Computed values

HSE run on PtSiO4 (No. 109) finished: energy of formation = -1.6 eV per atom